{"compound": "single gas-phase pair of neutral O and Hg atoms", "system": "zero of energy at infinitely separated atoms, lowest electronic state obtained", "method": "scalar-relativistic MP2", "remark": "not checked against measurements", "interaction energy (0.2 Å apart) [eV]": 10006.8, "interaction energy (0.25 Å apart) [eV]": 6209.4, "interaction energy (0.3 Å apart) [eV]": 4014.9, "interaction energy (0.35 Å apart) [eV]": 2694.2, "interaction energy (0.4 Å apart) [eV]": 1881.0, "interaction energy (0.45 Å apart) [eV]": 1353.3}
{"compound": "gaseous GaBr3(OMe2)", "system": "name: tribromo(dimethyl ether)gallium", "method": "B2GP-PLYP-D3(BJ)//ωB97X-D3(BJ)", "remark": "not checked against measurements", "vertical ionization energy [eV]": 10.16, "adiabatic ionization energy [eV]": 9.38, "adiabatic electron affinity (the anion is in loosely held pieces) [eV]": 1.18, "anion vertical detachment energy (the anion is in loosely held pieces) [eV]": 3.30}